r2SCAN predicts that the H-doped W Σ3(112) grain boundary (interstitial sites 1 and 3 both occupied) has a per-defect segregation energy of -0.48 eV, an EGB of -0.4 J/m2, a volume expansion per unit boundary area of 0.352 Å and a RA product of 1.087 fΩ m².

r²SCAN (VASP, on a learned potential's structure, spin orbit: False) predicts that As migration along the Si²⁺–O–Si²⁺ path at the Si(110)/SiO2 interface (model A, across 24, Si–O–Si angle of 146°) has a formation energy (reference: atom in c-Si) of 5.21 eV.

HSE06 + spin-orbit coupling predicts that S for Ge in plane 5 (site 3, with 1 Ge and 3 Si as neighbours) at a contact of amorphous Ti0.33(Si,Ge)0.67 on Si0.5Ge0.5, sample 4 has a ΔE_seg (bulk reference) of -0.32 eV and an electron SBH shift of -0.476 eV.

r²SCAN (VASP, free layers: 2, k points: 12, layers: 4) predicts that O2 on the V(110) surface with 1/2 monolayer of preadsorbed oxygen has a ΔE‡(O2 dissociation) of 0.00 eV, an energy of dissociative adsorption of O2 of -8.85 eV and an electron work function prior to the arrival of O2 of 5.27 eV.

r2SCAN predicts that a Σ11(113) grain boundary in Cu with S for its roomy atom, in a 3-fold cell has a per-defect segregation energy of -0.23 eV, an EGB of 0.24 J/m2 and a volume expansion per unit boundary area of 0.627 Å.

r2SCAN predicts that the Co Σ17(223) GB with interstitial C at site 1 has a volume expansion per unit boundary area of 0.0734 Å and a RA product of 0.843 fΩ m².

CCSD(T) at the basis limit predicts that the formation of H3CH2Si–GaH–NH2 from GaH and H3CH2Si–NH2 by insertion has a ΔE‡ for insertion of 77.62 kJ/mol and an E(products) − E(reactants) of -72.31 kJ/mol.

r²SCAN (our DFT code, on a learned potential's structure, mesh ang: 32) gives the S-doped Ir Σ7(123) grain boundary (small-volume substitutional site) a per-defect segregation energy of -0.18 eV and an EGB of 1.44 J/m2.

r²SCAN (PySCF) gives the formation of H3Si–GaCl–OH from GaCl and H3Si–OH by insertion an E(products) − E(reactants) of 3.80 kJ/mol.

r²SCAN (CP2K, on a learned potential's structure, f shell: True, mesh ang: 28, transmission mesh ang: 130) predicts that the O-substituted (10-11) grain boundary of Ru (large-volume site) has a RA product of 1.049 fΩ m².

r2SCAN predicts that a Σ11(332) GB in Ir with interstitial P (site 2) and substitutional Cl (compressed site) has a per-defect segregation energy of -1.98 eV, an EGB of -0.36 J/m2, a volume expansion per unit boundary area of 1.21 Å and a RA product of 0.886 fΩ m².

r²SCAN (CP2K, on a learned potential's structure, mesh ang: 28, transmission mesh ang: 130) predicts that the Σ9(221) molybdenum grain boundary containing an interstitial sulfur impurity at position 1 has a RA product of 1.062 fΩ m².

CCSD(T) at the basis limit predicts that the insertion of SiHCl into ClH2Si-SiH2Cl has a ΔE‡ for insertion of 15.33 kJ/mol and an E(products) − E(reactants) of -187.87 kJ/mol.

HSE06 (VASP, on relaxed structures, cutoff ev: 600, fock grid: Normal, force limit: 0.015) gives the O→Si⁴⁺→O hopping pathway for O in a-SiO2 (structure E, site 32, θ(Si-O-Si) = 120°, 133°) a reaction energy of the hop of 0.480 eV.

the mean of r²SCAN and BEEF-vdW predicts that oxygen on a monolayer of Os on Pt(111) at +8.95% strain has a ΔE_ads(O, θ = 1/4 ML) of -3.41 eV, a differential O adsorption energy from 1/4 to 1/2 ML of -3.89 eV, a differential O chemisorption energy (1/2 → 1 ML) of -1.36 eV, a vertical vibrational frequency of oxygen at a coverage of 1/4 monolayer of 361 cm⁻¹ and an energy to exchange the top two layers with adsorbed oxygen of 0.26 eV per atom.

HSE06 predicts that Si hopping along O-Si⁴⁺-O at a Si(111)/SiO2 interface, model A (around 12: Si-O-Si 133° and 130°) has a formation energy (reference: atom in c-Si) of 4.84 eV, a reaction energy of the hop of -1.16 eV and an E_mig of 0.0200 eV.